Calculated properties

| compound | symmetry | theory | shear modulus [GPa] | Young's modulus [GPa] |
|---|---|---|---|---|
| BaFe₃CuAs₃ | Pccm | DFT-r2SCAN | 33 | 84 |